crystal, symmetry, system, functional, remark, distance between the two chlorine atoms in the most energetically favorable arrangement found [angstrom]
Ru, No. 194, "pair of off-center substitutional Cl atoms on Ru sites, 96-site supercell", r²SCAN, "the two sharing one site, which wasn't tried, may be lower", 2.81